DFT results

VRhCoIr (#47), under biaxial strain of +1.6% in the (001) plane, other dimensions fixed; r²SCAN; mean distance to the nearest neighbour: 2.627 Å; shortest distance from Co to its first shell of neighbours: 2.627 Å; longest distance from Co to its first shell of neighbours: 2.676 Å
Al4AsSb3 (#8), lattice parameters set to Al4PSb3 values; r²SCAN; mean distance to the nearest neighbour: 2.571 Å; mean distance from the As site to its 4 nearest neighbours: 2.526 Å
SnSi7 (#121), lattice parameters set to GeSi7 values; r²SCAN; mean distance to the nearest neighbour: 2.335 Å; mean distance from the Sn site to its 4 nearest neighbours: 2.514 Å
Sr3Ag2Zn2Sb4 (#164), shear strain of +4.5% between the [1-100] and [0001] directions; r²SCAN; mean distance to the nearest neighbour: 2.918 Å; shortest distance from Sr to its first shell of neighbours: 3.373 Å; longest distance from Sr to its first shell of neighbours: 3.852 Å